DFT results

A surface Co atom (bonded to 9 Co, and to Al of the adsorbate; level with the adsorbate-free surface's top heavy atom; one of 3 alike) beside the adsorbed product of the step AlMe3 → AlMe2* + Me* on clean (0001) surface of cobalt (1.19 nm⁻² coverage) was studied in r²SCAN ΔSCF on r²SCAN+rVV10 geometries (remark: its lab check passed, but had no case like this; its calibration, in a metal, may not carry over; the product may have lower forms; about the mean of a spin-split line), where its BE(Co 2p3/2) relative to the Fermi edge with single-line experimental calibration equals 778.35 eV.